Computed values

Nb2Te in No. 129, 2D form, 1 layer / r2SCAN+D3(BJ) / average DOS within approximately ±0.2 eV of the Fermi level: 0.689 states/eV per atom
Ni2PdGe2 in No. 6, (010) slab, 5.5 Å film / GGA-PBEsol / average DOS within approximately ±0.2 eV of the Fermi level: 0.655 states/eV per atom
PtFeMnTi in No. 216 / AM05 / average DOS within approximately ±0.2 eV of the Fermi level: 0.471 states/eV per atom / average band velocity magnitude at EF: 3.012 10⁵ m/s / electron spin polarization in an energy window around EF: 41.80 % / highest spin moment of any atom: 3.167 μ_B
MoW2 in No. 139, (001) slab, 9.4 Å film / DFT-LDA / average DOS within approximately ±0.2 eV of the Fermi level: 1.094 states/eV per atom
GaCeO3 in No. 62, (001) slab, 5.4 Å film / GGA-PBEsol / average DOS within approximately ±0.2 eV of the Fermi level: 1.472 states/eV per atom / electron spin polarization in an energy window around EF: 94.78 % / highest spin moment of any atom: 0.857 μ_B
Co3FeGe in No. 63, (001) slab, 5.9 Å film / GGA-PBEsol / average DOS within approximately ±0.2 eV of the Fermi level: 0.997 states/eV per atom / electron spin polarization in an energy window around EF: -45.61 % / highest spin moment of any atom: 2.863 μ_B
Pt2Y3Si3 in No. 63, (010) slab, 10.3 Å film / r²SCAN / average DOS within approximately ±0.2 eV of the Fermi level: 0.362 states/eV per atom
BaScSn in P4/nmm, (100) surface, 9.9 Å film / r²SCAN / average DOS within approximately ±0.2 eV of the Fermi level: 1.262 states/eV per atom
RhW in No. 123 / MVS / average DOS within approximately ±0.2 eV of the Fermi level: 0.470 states/eV per atom / average band velocity magnitude at EF: 7.380 10⁵ m/s
Rh3Ir in No. 221, (111) slab, 6.6 Å film / GGA-PBEsol / average DOS within approximately ±0.2 eV of the Fermi level: 1.632 states/eV per atom
ScRhCu2 in I4/mmm, (100) surface, 7.3 Å film / DFT-LDA / average DOS within approximately ±0.2 eV of the Fermi level: 0.355 states/eV per atom
Ti3C2N in Immm / r²SCAN / average DOS within approximately ±0.2 eV of the Fermi level: 0.249 states/eV per atom
AgW6 in No. 148, (10-10) slab, 10.3 Å film / r²SCAN / average DOS within approximately ±0.2 eV of the Fermi level: 0.672 states/eV per atom
Co3Hf2Ge in No. 194, (10-10) slab, 4.3 Å film / HSE / average DOS within approximately ±0.2 eV of the Fermi level: 0.588 states/eV per atom
In2Sb2Se3Te3 in P1, sheet, 2 layers / rVV10 / average DOS within approximately ±0.2 eV of the Fermi level: 0.299 states/eV per atom
CuYbSb2, thin film exposing the (100) face, about 13 Å thick, with Y for the outermost Yb / HSE / average DOS within approximately ±0.2 eV of the Fermi level: 0.309 states/eV per atom